DFT results

HISS run on B_Si with additional H near the interface of HfO2/SiO2 on strained Si0.75Ge0.25(001) (strained to Si), 0.0 Å into the Si0.75Ge0.25 from interface 1, the upper (001) face of Si0.75Ge0.25 against SiO2 (remark: one site in one model; one charge is only metastable; the same calculation in HSE06 missed its lab check) finished: 0/-2 CTL relative to the Si0.75Ge0.25 VBM = 1.99 eV
TASK run on O vacancy with added 2 H near the interface of SiO2 on Si0.75Ge0.25(001) strained to Si, 0.3 Å into the Si0.75Ge0.25 from interface 1 (remark: one site in one model; one charge is only metastable; the same calculation in HSE06 missed its lab check) finished: +2/0 CTL relative to the Si0.75Ge0.25 VBM = -1.16 eV, +1/0 CTL relative to the Si0.75Ge0.25 VBM = -2.64 eV
r2SCAN run on Si vacancy with added H near the interface of pseudomorphic Si0.75Ge0.25 on Si(001), 3.4 Å into the Si from interface 1 (remark: one site in one model; one charge is only metastable; the same calculation in HSE06 missed its lab check) finished: +1/0 CTL relative to the Si0.75Ge0.25 VBM = -0.17 eV, -1/-2 CTL relative to the Si0.75Ge0.25 VBM = 0.72 eV